{"formula": "Ga2TeS2", "sg": "I41md", "xc": "r2SCANh", "V/N [Å³ per atom]": 26.0}
{"formula": "YPdIn", "sg": "P-62m", "xc": "r2SCAN", "V/N [Å³ per atom]": 21.8}
{"formula": "Nb9TiBa4O18", "sg": "P4/mmm", "xc": "r2SCAN", "V/N [Å³ per atom]": 13.2}
{"formula": "ZrHf3N", "sg": "Cm", "xc": "r2SCAN+rVV10", "V/N [Å³ per atom]": 18.6}